First-principles data

- GB diffusion of self-interstitial Al in CsCl-type NiAl along the symmetric Σ5 (210) boundary with tilt axis [001]: DFT-PBEsol (remark: not checked against measurements; the defect's lowest form includes an antisite, and might come apart) segregation energy from the same defect in bulk NiAl (negative if bound) -3.84 eV